| formula | space group | case | method | remark | result |
|---|---|---|---|---|---|
| ordered Ba0.25Ca0.75Al2 | #156 | neutral vacancy on the calcium sublattice (next to 12 Al and 4 Ca), 36-atom cell, chemical potentials of the pure elements | SG4 | doubtful: it includes the strain energy of another functional's geometry | defect formation energy 2.33 eV |
| Ir4 Mg8 Sr1 | #139 | neutral boron in an interstitial position, calculated in a cell of 52 atoms | GGA-PBEsol | doubtful: the cells may differ in a second way, such as a distortion that only some of them made, so their differences needn't come from the stated change | density of states within about 0.4 eV of the Fermi level 0.596 states/eV per atom |
| RbMgIrCl6 | P312 | (11-20) surface, 12.5 Å film | HSE | - | mean distance to the nearest neighbour 2.429 Å; distance between the film's outermost nuclei 12.29 Å; shortest distance between two atoms 2.239 Å |
| Sr2PtIn6 | P-3m1 | (10-10) surface, 11.2 Å film | r²SCAN | - | mean distance to the nearest neighbour 2.907 Å; distance between the film's outermost nuclei 9.716 Å; shortest distance between two atoms 2.726 Å |
| ordered W0.5Mo0.5(010) | #38 | 6.7 Å slab | r²SCAN | - | mean distance to the nearest neighbour 2.663 Å; distance between the film's outermost nuclei 4.358 Å; shortest distance between two atoms 2.646 Å |
| CaHf4S8 | R-3m | Cr substituting for Hf (site 1 of 2), 1 in 8 | GGA-PBEsol | - | density of states within about 0.4 eV of the Fermi level 0.326 states/eV per atom; spin polarisation near the Fermi level -0.20 %; net spin moment of the cell 2.227 μB; largest spin moment on one atom 2.390 μB |
| Ga2 La1 Ni1 Ru1(100) | #129 | 6.5 Å slab | r²SCAN | - | calculated band gap 0.00 eV |
| Ir1 Sn2 | #225 | cobalt incorporated on the tin sublattice, 1 in every 16 substituted | r²SCAN | - | density of states within about 0.4 eV of the Fermi level 0.464 states/eV per atom; spin polarisation near the Fermi level -0.93 %; largest spin moment on one atom 2.239 μB |
| Ag1 Ba4 Mg3(110) | #123 | 11.9 Å slab | r²SCAN | - | work function 2.42 eV |
| Sn1 Te4 Zr1(110) | #74 | 11.2 Å slab | r²SCAN | - | electron affinity 5.25 eV |
| C1 Hf5 N5 Ti1 | #6 | neutral carbon antisite on the nitrogen site (site 4 of 5), calculated in a cell of 24 atoms | HSE | - | density of states within about 0.4 eV of the Fermi level 0.240 states/eV per atom |
| Ni2InSn2 | - | (100) film, about 9 Å thick ({100} on the underlying tetragonal axes) | v2-sregTM | - | density of states within about 0.2 eV of the Fermi level 0.452 states/eV per atom |